## beta-trisilicon tetranitride, Mn_i defect
r2SCAN meta-GGA results
nearest-neighbor Mn-N distance (charge state +2): 2.41 angstrom
nearest-neighbor Mn-N distance (charge state +1): 2.45 angstrom
nearest-neighbor Mn-Si distance (charge state -2): 2.35 angstrom
nearest-neighbor Mn-Si distance (charge state -3): 2.35 angstrom
nearest-neighbor Mn-Si distance (charge state -4): 2.13 angstrom

## sinoite (disilicon dinitride oxide), Mn_i defect
r2SCAN meta-GGA results
remark: this charge state isn't settled
nearest-neighbor Mn-N distance (charge state -3): 2.09 angstrom

## wurtzite AlN (P63mc), interstitial Mn
r2SCAN meta-GGA results
remark: this charge state isn't settled
nearest-neighbor Mn-N distance (charge state +2): 2.07 angstrom
nearest-neighbor Mn-N distance (charge state 0): 2.05 angstrom

## YAl3N4 (Cm, no. 8), substitutional manganese impurity at the yttrium site, ordered alloy
HSE06 hybrid DFT results
nearest-neighbor Mn-N distance (charge state +2): 1.75 angstrom
magnitude of the Mn displacement from its lattice site for defect charge +2: 0.02 angstrom
nearest-neighbor Mn-N distance (charge state +1): 1.84 angstrom
magnitude of the Mn displacement from its lattice site for defect charge +1: 0.02 angstrom
nearest-neighbor Mn-N distance (charge state 0): 1.88 angstrom
magnitude of the Mn displacement from its lattice site for defect charge 0: 0.04 angstrom

## wurtzite gallium mononitride (P63mc), Mn_i defect
DD-RSH-CAM results
remark: this charge state isn't settled
nearest-neighbor Mn-N distance (charge state +2): 2.04 angstrom